Simulation summary

Sc₂PtPdGa₄ (010) in Amm2, 4.2 Å thick film by r2SCAN => average nearest-neighbor distance 2.581 Å, film thickness measured between the outermost atomic centers 2.574 Å, minimum interatomic distance 2.508 Å
La₂PdGe₂ (010) in C2/m, 6.6 Å thick film by r2SCAN => average nearest-neighbor distance 2.707 Å, film thickness measured between the outermost atomic centers 4.604 Å, minimum interatomic distance 2.465 Å
Ba₅Sr₄Mg (101) in P4/mmm, 12.9 Å thick film by r2SCAN => average nearest-neighbor distance 4.116 Å, film thickness measured between the outermost atomic centers 13.19 Å, minimum interatomic distance 3.756 Å
post-perovskite magnesium metagermanate (110) in Cmcm, 5.4 Å thick film by HSE06 => average nearest-neighbor distance 1.831 Å, film thickness measured between the outermost atomic centers 4.535 Å, minimum interatomic distance 1.747 Å
BaSe₂S (100) in P4̄2₁m, 7.1 Å thick film by HSE06 => average nearest-neighbor distance 2.470 Å, film thickness measured between the outermost atomic centers 6.360 Å, minimum interatomic distance 2.198 Å
Pd₂AuCuSn₄, slab cut parallel to the (101̄0) plane, about 11 Å thick, with indium in place of the outermost tin by PBEsol => average nearest-neighbor distance 2.660 Å, thickness between the outermost atoms 9.255 Å, minimum distance d_min from a substitution site to any atom in the rest of the slab 2.627 Å
BaRh₂In (101̄0) in R3̄m, 5.3 Å thick film by r2SCAN => average nearest-neighbor distance 2.629 Å, film thickness measured between the outermost atomic centers 3.346 Å, minimum interatomic distance 2.477 Å
Ag3Cu2 in R-3m, (10-11) surface, 12.0 Å film by r2SCAN => average nearest-neighbor distance 2.592 Å, film thickness measured between the outermost atomic centers 11.65 Å, minimum interatomic distance 2.395 Å